First-principles data

| Compound | Space group | System | Theory | Remark | Substitution energy [eV] |
|---|---|---|---|---|---|
| Mn5Si3-type Zr5Si3 | - | Mo dopant on a Zr site (8-fold site), on 1 of 20 sublattice sites | AM05 | doubtful: it includes the strain energy of another functional's geometry | 0.45 |
| In2CdO4 | I41/amd | Tl dopant on a Cd site, on 1 of 4 sublattice sites | hybrid DFT (HSE06) | doubtful: it includes the strain energy of another functional's geometry | 1.65 |
| NiCo5Mn2 | I4/mmm | vanadium dopant on a Mn site, on 1 of 8 sublattice sites | r2SCAN+rVV10 | doubtful | -0.16 |
| Nb2TaN3 | Imm2 | W dopant on a Nb site (site 2 of 2), on 1 of 8 sublattice sites | TM | doubtful: it includes the strain energy of another functional's geometry | 1.84 |
| Ge2N2O | Cm | Se substituting for Ge, 1 in 12 | PET-OMat-S (machine-learned potential) | - | 4.47 |
| Cr3Se4 | P-1 | V substituting for Cr (site 1 of 2), 1 in 12 | PET-OMat-S (machine-learned potential) | doubtful | -0.46 |
| fluorite-type Sn2Pt | Fm-3m | Zn dopant on a Pt site, on 1 of 8 sublattice sites | MACE-MPA-0 (machine-learned potential) | - | 1.67 |
| Zr2Si | I4/mcm | Sn dopant on a Si site, on 1 of 8 sublattice sites | DFT-LDA | doubtful: it includes the strain energy of another functional's geometry | 1.29 |